First-principles data

| Compound | Case | Method | CQ(⁶⁹Ga) [MHz] | Spin-up minus spin-down electron count in the atom's Voronoi cell [electrons] |
|---|---|---|---|---|
| α-gallium nitride | defect pair of an iron-for-gallium substitution and a lithium-for-gallium substitution, charge -2, spin 5/2, about Cs symmetry, nucleus: Ga with 4 N at 1.93 to 1.96 Å, 3.21 Å from the atom with the most spin, mean of 2 alike | DD-PBE0 on HSE06 geometries | -5.85 | 0.010 |